Calculated properties

CoSi₂ (Fm-3m, #225), freestanding 1.84 nm (111) film, 18 atomic planes, both surfaces ending in Si 0.77 Å above the adjacent Co plane as cut, ordered O overlayer adsorbed on the upper surface at a coverage of 8.2 atoms nm⁻² | r2SCAN (remark: not checked against measurements) | E_ads per O atom (vs. ½ O₂, negative = exothermic, ZPE excluded): -2.57 eV
Ir (Fm-3m, #225), freestanding 0.68 nm (110) film, slab of 5 atomic layers, ordered O adlayer (9.5 atoms/nm²) on the top surface | PBEsol on rescaled r²SCAN geometries (remark: not checked against measurements) | E_ads per O atom (vs. ½ O₂, negative = exothermic, ZPE excluded): -2.10 eV